DFT results

At the r2SCAN molecular dynamics level, the recoil ejection of GeCl from the surface of (2×1)-reconstructed Si0.5Ge0.5(100) surface with every dimer atom capped by a single Cl (kick along the outward normal to the group GeCl as a whole, which has 1 Ge-Ge and 2 Ge-Si bonds to the surface and whose Ge lies 2.07 Å below the highest atom, 1.22 nm² cell at 0 K, one trajectory after a recoil of 7.664 eV) shows a greatest force pulling the GeCl back of 3.97 eV/Å, a rise of the GeCl at the greatest force of 1.13 Å, an angle of its flight from the normal (as the GeCl comes clear) of 16 degrees, a kinetic energy of its lateral motion (as the GeCl comes clear) of 0.07 eV, a kinetic energy of its rotation and vibration (as the GeCl comes clear) of 0.25 eV and a kinetic energy of the slab (as the GeCl comes clear) of 0.75 eV.